Calculated properties

Q: What does HISS + transition-state theory with r²SCAN prefactors give for an O vacancy in amorphous InGaZnO4 (cooled at 3 K/ps) (168-atom sample no. 5) (remark: a learned potential made the glass; not checked against measurements)?
A: The log10 D_eff [cm²/s] (T = 100 °C, E_F = CBM, trapping at q = 0) is -23.3, the log10 D_eff [cm²/s] (T = 200 °C, E_F = CBM, trapping at q = 0) is -18.9, the log10 D_eff [cm²/s] (T = 300 °C, E_F = CBM, trapping at q = 0) is -16.0 and the log10 D_eff [cm²/s] (T = 400 °C, E_F = CBM, trapping at q = 0) is -13.9.